Relaxed structures from a DFT study of the aqueous cleavage of the Si-H bond of SiF3-H by water (helped by NH3); 3 further explicit waters

They can include metastable forms and fragments. Learned potentials proposed many of the starting structures.

The reactants' complex (3 F, 12 H, 1 N, 4 O and 1 Si atoms, singlet), relaxed in B3LYP-D4 in a continuum of water:
21
pbc="F F F"
F 0.022 1.226 -3.13
Si -0.707 0.85 -1.765
F -0.549 2.112 -0.81
F -2.26 0.725 -2.093
H -0.177 -0.37 -1.195
O -1.199 0.739 2.016
N 2.639 1.101 -0.611
O -2.487 -1.374 0.847
O 1.224 -0.282 1.36
O -0.056 -2.562 0.299
H -0.274 0.457 1.779
H -1.308 1.618 1.623
H 2.377 2.083 -0.729
H 3.6 1.103 -0.26
H 2.682 0.694 -1.549
H -2.124 -0.54 1.239
H -3.024 -1.093 0.09
H 0.882 -1.113 0.962
H 1.699 0.199 0.623
H -0.969 -2.217 0.455
H 0.011 -3.357 0.849

The products' complex (3 F, 12 H, 1 N, 4 O and 1 Si atoms, singlet), relaxed in B3LYP-D4 in a continuum of water:
21
pbc="F F F"
F 0.175 1.75 0.019
Si 1.764 1.201 -0.156
F 3.379 0.653 -0.324
F 2.317 2.74 -0.017
H 0.271 -2.813 -0.023
O -1.036 -0.422 -2.381
N -1.02 -0.238 2.112
O 1.38 0.635 -1.686
O 1.571 0.299 1.243
O -2.617 -0.558 -0.163
H -1.405 0.146 -3.074
H -0.167 -0.011 -2.147
H -1.353 0.552 2.674
H -2.059 -0.477 -0.979
H -1.064 -1.09 2.681
H 2.113 0.198 -2.144
H 0.359 -2.06 0.027
H 2.332 -0.246 1.492
H -1.633 -0.347 1.265
H -3.274 0.151 -0.235
H -0.032 -0.062 1.815

An intermediate (3 F, 12 H, 1 N, 4 O and 1 Si atoms, singlet), relaxed in B3LYP-D4 in a continuum of water:
21
pbc="F F F"
F 1.62 -0.257 0.467
Si 1.398 1.372 0.465
F 1.825 1.419 -1.205
F 0.987 1.293 2.16
H 2.529 2.257 0.79
O -0.144 1.898 0.074
N -0.961 -1.981 0.397
O 0.866 -0.3 -3.107
O -1.43 -0.016 -1.545
O -0.76 -0.672 2.892
H -0.724 2.032 0.839
H -0.922 -1.504 1.33
H -0.146 0.072 2.708
H -1.695 -2.697 0.406
H -1.16 -1.274 -0.357
H 1.299 0.339 -2.502
H 0.867 0.133 -3.973
H -1.084 0.741 -1.024
H -0.059 -2.431 0.211
H -1.583 -0.252 3.185
H -0.724 -0.17 -2.213

An intermediate (3 F, 12 H, 1 N, 4 O and 1 Si atoms, singlet), relaxed in B3LYP-D4 in a continuum of water:
21
pbc="F F F"
F 1.274 0.448 -3.103
Si 0.437 0.989 -1.704
F -0.506 1.366 -0.291
F 1.492 2.288 -1.443
H -0.531 1.752 -2.548
O 0.606 -1.438 1.457
N 0.135 1.168 2.348
O 1.314 -0.153 -0.734
O -0.899 -0.58 -2.039
O -1.714 -1.965 0.109
H 0.946 -1.006 0.617
H 1.246 -2.128 1.692
H 0.38 0.154 2.329
H -0.123 1.423 1.371
H 0.94 1.722 2.658
H 1.969 -0.633 -1.259
H -0.656 1.333 2.981
H -1.696 -0.265 -2.494
H -0.939 -1.866 0.716
H -1.223 -1.074 -1.23
H -2.453 -1.536 0.568
